Simulation summary

HSE06 gives an adatom of Au on free-standing monolayer WS2 (2H) under 2% biaxial compression a q at EF = E_VBM + Eg/2 of 0.00 e, a most positive stable charge state of 1 e and a lowest thermodynamically stable charge state of -1 e.
r²SCAN+rVV10 gives W_Mo + H adatom pair in a suspended 2H-MoS2 monolayer a q at EF = E_VBM + Eg/2 of 1 e.